Computed values

1. TiSi$_2$ in Fddd, Si vacancy at the (001) stacking fault, fault vector 1/4[110], cell axes ordered b < a < c: DFT-r2SCAN relaxation volume Ω$_{rel}$ in the bulk-like region distant from the fault -0.2 Å3
2. the gas-phase dissociative electron attachment e⁻ + GaH3(SMe2) → GaH3⁻ + Me2S: PBE0-D3(BJ)//ωB97X-D3(BJ) (remark: not checked against measurements) thermochemical onset at 0 K 0.43 eV